First-principles data

crystal; functional; remark; shortest distance to an Cu atom at the transition state of the lowest-barrier hop [angstrom]; vertical distance above the clean surface's outermost atom at the saddle of the minimum-barrier hop [angstrom]; Bader charge at the saddle point of the lowest-barrier hop [e]; magnitude of the adatom's Hirshfeld spin moment at the transition state of the lowest-barrier hop [Bohr magnetons]
single Mo adatom on the Cu(100) surface whose outermost layer is one-quarter Si; r2SCAN+rVV10; "functionals disagree on its spin; the added element's arrangement is assumed"; 2.51; 2.01; 0.40; 4.38